First-principles data

Calculations on PtPdAlZn in Fmmm with DFT (LDA) (remark: doubtful: it includes the strain energy of another functional's geometry) yield a formation energy referenced to the Pmmm phases of PtPdZn2 and PtPdAl2 of -16.10 meV/atom.
With DFT-PBE, we obtain for Pt2Pd2AlZn3 in Fmm2 (remark: doubtful: it includes the strain energy of another functional's geometry) a formation energy referenced to the Pmmm phases of PtPdZn2 and PtPdAl2 of -17.85 meV/atom.